We ran rev-vdW-DF2 on the elementary step CHCCHCHCHCHO* + O* → CHCCHCCHCHO* + OH* on Ru(0001) (remark: not checked against measurements) and found that its reaction energy (each species adsorbed separately) is 0.39 eV. We ran PBEsol ΔSCF on r²SCAN geometries on a Ta atom (bonded to 5 C at 2.05 to 2.31 Å; in the electrode's outer plane) in a stack of (001)-oriented monoclinic HfO2 between (001)-oriented TaC electrodes (remark: atoms' shifts narrowly missed their lab check; one small model of the interface) and found that its difference of the Ta 4f binding energy from that of gaseous TaF5 (the solid's counted from the Fermi level, and the gas's from the vacuum level) is -11.81 eV, its core-level Ta 4f binding-energy shift (relative to the mean line inside the electrode) is -0.21 eV, its initial-state part of the Ta 4f shift (relative to the mean line inside the electrode) is -0.21 eV and its final-state (screening) part of the Ta 4f shift (relative to the mean line inside the electrode) is 0.00 eV. We ran r²SCAN on interstitial B in Ni3Al (Pm-3m) (most stable site, B next to 6 Ni, B taken from α-rhombohedral B) (remark: not checked against measurements; run without spin, though r2SCAN would give the crystal moments) and found that its solution energy (without zero-point energy) is -0.86 eV. We ran r²SCAN on an O atom (of a hydroxyl; neighbours Zn at 2.06 Å (which has 5 O), Ga at 2.11 Å (5 O), In at 2.49 Å (6 O); H at 0.970 Å; 0.97 Å from the defect) at interstitial H (charge -1; as a hydroxyl; nearest metals Zn at 2.5 Å, Ga at 2.5 Å, In at 2.7 Å, In at 2.8 Å and Ga at 3.0 Å) in amorphous phase of In-Ga-Zn-O with 3:2:1 cation stoichiometry (remark: not checked against measurements; a learned potential made the glass; metals trap two of the electrons, and in HSE06 such forms are almost never as stable as charge +1; without the cell's charged background, about 0.2 eV higher per unit of positive charge; with the core hole its sign may differ) and found that its initial-state O 1s binding-energy shift (relative to its element's mean in the defect-free film) is -0.03 eV and its initial-state O 1s binding-energy shift (relative to the same atom without the defect) is 0.61 eV. When RuO4 adsorbed on NH2/OH/NH-terminated amorphous Si2N2O (1.7, 3.4 and 3.4 groups/nm², respectively) (A = 1.18 nm², P = 10 Pa) is calculated with transition-state theory on rev-vdW-DF2//r²SCAN+rVV10 (remark: not checked against measurements; an electron probably moves on adsorption; one patch of a glass that a learned potential made; the slab has a lower form), the log10 of the equilibrium fractional coverage by the intact molecule, ignoring reactions (250 °C) is -8.1. We ran HSE06 on Rh on Hf's site in monoclinic HfO2 (P21/c) (net spin 1 μB at charge -2 and 0 μB at charge -3, in a metastable form at charge -2) and found that its transition level above valence band (-2/-3) is 4.18 eV and its transition level below conduction band (-2/-3) is 1.54 eV. When the gas-phase dissociation InMe3(PH3) → InMe3 + PH3 is calculated with PBE0-D3(BJ)//ωB97X-D3(BJ) (remark: not checked against measurements), the bond dissociation energy at 0 K is 0.33 eV. We ran PBEsol on Cl randomly substituted for N in TaN (Fm-3m, cubic) (6% of N sites, equivalent to 2.9 per 100 total lattice sites) (remark: the perfect host distorts too) and found that its shortest distance from Cl to the nearest Cl is 2.77 Å, its shortest distance from Cl to the nearest N is 2.76 Å, its shortest distance from Cl to the nearest Ta is 2.29 Å, its shortest distance from N to the nearest N is 2.65 Å, its shortest distance from N to the nearest Ta is 1.98 Å and its shortest distance from Ta to the nearest Ta is 2.57 Å. When Pca2₁ Hf0.5Zr0.5O2 with 6.25% Y on cation sites, compensated by vacancies on 1.56% of O sites ((111) thin film under +3% biaxial strain, one quasirandom Hf15Zr15Y2O63 supercell) is calculated with r²SCAN (remark: not checked against measurements; the polar phase is strongly distorted), the mean static permittivity (at fixed strain) is 32.0, the static permittivity normal to the film (at fixed strain) is 30.7, the mean optical permittivity is 4.76, the static permittivity along the long axis a (at fixed strain) is 21.7, the static permittivity along b (at fixed strain) is 32.8 and the static permittivity along the polar axis c (at fixed strain) is 41.4. We ran PBE0-D3(BJ) on gaseous In(NMe2)2(OiPr) and found that its dipole moment is 1.68 D, its HOMO energy is -5.78 eV, its theoretical HOMO-LUMO gap is 4.82 eV, its zero-point energy is 682.0 kJ/mol, its standard entropy at 298 K is 559 J/(mol K) and its harmonic wavenumber of the strongest infrared band is 2957 cm-1. We ran rev-vdW-DF2//r²SCAN+rVV10 on the reaction [CH3O3S]* + HfCl4 → Cl* + [CH3O3S]HfCl3* at a full inhibitor layer of methanesulfonic acid (bound by MeSO3H → CH3SO3* + ½ H2; 6.1 per nm²) on W(110) (clean surface) (supercell area of 1.48 nm²) (remark: not checked against measurements; a product has no bond to the surface, and might desorb) and found that its reaction energy (from the separated reactants to the adsorbed products) is -0.27 eV. We ran ωB97X-D3(BJ) on the gas-phase reaction ScCl3 + N2H4 → Sc(NH2NH)Cl2 + HCl and found that its Sc-N distance (new bond in the first product) is 1.95 Å, its Sc-N Mayer bond order (new bond in the first product) is 1.28, its Hirshfeld charge on the Sc in the first product is 0.62 e, its H-Cl distance (new bond in the second product) is 1.28 Å and its H-Cl Mayer bond order (new bond in the second product) is 0.99. When the initial uptake of tetrakis(dimethylamido)hafnium after the inhibitor butanal (100 Pa; a layer with a one-molecule gap in each cell wherever it stays) on bare W(110) surface versus a methylated amorphous SiO2 surface used to model SiOCH, with 2.8 Si-CH3 and 1.4 OH per nm² (gas-phase precursor at a pressure of 10 Pa) is calculated with transition-state theory on rev-vdW-DF2//r²SCAN+rVV10 (no better than guessing on published processes) (remark: this method missed its lab check on sticking probabilities; first steps on ideal surfaces, not a film's selectivity; one patch of a glass that a learned potential made; the slab may have a lower form; this approach missed its lab check on selectivity; uptake on SiOCH may be too high; uptake on W(110) may be too high), the log10 of the uptake rate on W(110) over that on SiOCH (150 °C) is -7.2, the log10 of the uptake rate on W(110) over that on SiOCH (250 °C) is -7.9 and the log10 of the uptake rate on W(110) over that on SiOCH (350 °C) is -8.3. When the bimolecular oxidative-addition reaction between RuCl2(CO)2(g) and H2(g) producing RuH2Cl2(CO)2(g) is calculated with PBE0-D3(BJ) on a saddle from the learned potential OrbMol-v2 (remark: not checked against measurements; DFT didn't confirm this saddle), the transition-state electronic energy relative to the separated reactants (singlet path, step 2 of 2) is 2.7 kJ/mol. When Heusler Cu2ZrAl (r2SCAN-relaxed structure) is calculated with LAK + Boltzmann transport with a constant relaxation time (remark: the same calculation in r2SCAN missed its lab check on Hall coefficients for a constant mean free path), the ordinary weak-field Hall coefficient at 295 K (negative if electron-like) is -2.17 ×10⁻¹⁰ m³/C. We ran HSE06 + transition-state theory with a kT/h prefactor on oxygen vacancy near the a-HfO2/a-InGaZn4O7 interface (0.8 Å into the amorphous HfO2 from interface 2, total charge 0, reaction: the O vacancy + H2 → 2 H on its cations) (remark: one path at one site in one model; may include a change elsewhere in the stack; not checked against measurements) and found that its log10 of the zero-point-corrected reverse rate per second (at 125 °C) is -0.8 and its log10 of the zero-point-corrected reverse rate per second (at 400 °C) is 5.0. We ran r²SCAN+rVV10 on the band of the antisymmetric Mo-F stretch of F bonded to Mo (mixed with the skeletal bend at Al bonded to six O; one mode per cell) at the reacting site after the step O-H* + O-MoF5* → (O)2MoF4* + HF (earlier: MoF6 binds at O-H and loses F as HF) on α-Al2O3(0001) (hydroxylated, bridging OH: 15.3 nm⁻²) (simulation cell of 1.4 nm²) (remark: the product may have lower forms) and found that its mean length of the stretching bonds is 1.922 Å and its Cartesian force constant between the bond's two atoms (along the bond) is 14.5 eV/Å². When gaseous ReO2(OMe)⁻ (anion of: methoxodioxorhenium) is calculated with ωB97M-V//ωB97X-D3(BJ), the ground-state spin multiplicity is 2. We ran PBEsol on Pca2₁ ZrO2 with 6.25% Co on cation sites, compensated by vacancies on 3.12% of O sites (at zero stress, one Zr30Co2O62 SQS realization, spatially uniform switching, roles of polar and spacer layers exchanged) (remark: the same calculation in r2SCAN+rVV10 missed its lab check; real films switch at far lower fields) and found that its intrinsic coercive field from the path's steepest slope (forward) is 8.4 MV/cm and its intrinsic coercive field from the path's steepest slope (backward) is 3.4 MV/cm. When Si at the As position in c-BAs (ground-state configuration in each charge state) is calculated with HSE06 (remark: not checked against measurements), the change in formation energy at a hydrostatic volume change of -1.5% (charge -1, Fermi level at the valence band top) is -29 meV, the change in formation energy at a hydrostatic volume change of +1.5% (charge -1, Fermi level at the valence band top) is 27 meV, the change in formation energy at -2% biaxial strain in the (001) plane (charge -1, Fermi level at the valence band top) is -171 meV, the change in formation energy at +2% biaxial strain in the (001) plane (charge -1, Fermi level at the valence band top) is -142 meV, the change in formation energy at -1% strain under uniaxial stress along [110] (charge -1, Fermi level at the valence band top) is -85 meV and the change in formation energy at +1% strain under uniaxial stress along [110] (charge -1, Fermi level at the valence band top) is -35 meV. When Ru interstitial in a-Si4O5N2 (EF halfway between the valence and conduction band edges) is calculated with r²SCAN (remark: not checked against measurements; a learned potential made the glass), the most stable charge state is 0.00 e. We ran PBE0-D3(BJ)//ωB97X-D3(BJ) on the gas-phase dissociation ZnMe(CH2Ph) → Zn(CH2Ph) + CH3 (remark: not checked against measurements) and found that its bond dissociation energy at 0 K is 2.93 eV. When gaseous Hf(MeCp)(NMe2) (name: (dimethylamido)(methylcyclopentadienyl)hafnium) is calculated with ωB97M-V//ωB97X-D3(BJ) (remark: a ground state's spin is unsure; spin-contaminated), the change in the cation's energy on relaxing from the neutral's geometry (the cation is rearranged) is -0.59 eV and the change in the anion's energy on relaxing from the neutral's geometry is -0.02 eV. We ran detailed balance with unit sticking on r²SCAN+rVV10//rev-vdW-DF2 on MoOI2(ads) on Mo5Si3(110) with Si termination (remark: the same calculation in rev-vdW-DF2 missed its lab check on binding energies) and found that its log10 of the desorption rate constant in s⁻¹ (200 °C) is -32.0, its log10 of the desorption rate constant in s⁻¹ (300 °C) is -23.0 and its log10 of the desorption rate constant in s⁻¹ (400 °C) is -16.7. When N at the As position in cubic InAs (F-43m, cubic) is calculated with HSE06 (remark: this method missed its lab check), the only stable charge is 0.00 e. We ran harmonic transition-state theory on r²SCAN+rVV10//rev-vdW-DF2 on the reaction CH3CH(CH3)NCCHN* → CH3C(CH3)NCCHN* + H* on Al/Co-terminated CoAl(110) (remark: the same calculation in rev-vdW-DF2 missed its lab check on barriers; the energy of spin polarization is rev-vdW-DF2's; the slab's lower magnetic state isn't used) and found that its log10 of the forward rate constant in s⁻¹ (200 °C) is 5.2, its log10 of the forward rate constant in s⁻¹ (300 °C) is 6.5, its log10 of the forward rate constant in s⁻¹ (400 °C) is 7.5 and its log10 of the backward rate constant in s⁻¹ (300 °C, per site at unit coverages) is -0.1. When initially bare Ir(111), after adsorbing 11.8 S per nm² (0.76 nm² cell) is calculated with r²SCAN+rVV10 (remark: a rebuilt layer, which a real surface needn't reach; this method missed its lab check on level shifts), the work function is 4.97 eV and the change in work function from the unmodified surface is -0.68 eV. When a complex of a N substitutional and N in an interstitial position in diamond cubic Si (Fd-3m, cubic) (ground-state configuration in each charge state) is calculated with DD-r²SCAN, the relaxation volume (charge 0) is -19.9 Å³, the slope of the formation energy with tensile biaxial strain in the (001) plane (charge 0, minimum over orientations) is -1 meV/%, the slope of the formation energy with tensile biaxial strain in the (001) plane (charge 0, maximum over orientations) is 234 meV/%, the slope of the formation energy with tensile strain under uniaxial stress along [110] (charge 0, minimum over orientations) is -29 meV/% and the slope of the formation energy with tensile strain under uniaxial stress along [110] (charge 0, maximum over orientations) is 136 meV/%. When LiPt2 (Fd-3m) (r2SCAN structure) is calculated with LAK + Boltzmann transport with a constant mean free path (remark: the same calculation in r2SCAN missed its lab check), the ordinary weak-field Hall coefficient at 295 K (negative if electron-like) is 1.70 ×10⁻¹⁰ m³/C. We ran LDA on wurtzite GaN co-doped with Ca (8.33% of cation sites) and Ge (8.33% of cation sites) (0 GPa, Ga40Ca4Ge4N48 quasirandom supercell, single configuration) (remark: not checked against measurements) and found that its electromechanical coupling kt² is 2.1 %. We ran r²SCAN on S on the Sc site at the coincidence interface between Al3Sc(111) and N-terminated TaN(0001) in the WC structure (most open Sc site, solute density 1/0.87 nm⁻², coincidence cell 1:4, twist 0°, ε(TaN) = -1.6%, -1.6%) (remark: not checked against measurements; an idealized interface, with no sites tried inside the TaN) and found that its segregation energy from a substitutional site in bulk Al3Sc (negative if bound) is -0.92 eV. When the elementary step TiI2* → TiI* + I* at the N/Ti-terminated (100) surface of TiN is calculated with harmonic transition-state theory on rev-vdW-DF2 (remark: this method missed its lab check on barriers; the saddle has no imaginary mode on a rigid slab), the log10 of the forward rate constant in s⁻¹ (200 °C) is -1.6, the log10 of the forward rate constant in s⁻¹ (300 °C) is 0.8, the log10 of the forward rate constant in s⁻¹ (400 °C) is 2.5 and the log10 of the backward rate constant in s⁻¹ (300 °C, per site at unit coverages) is 10.7.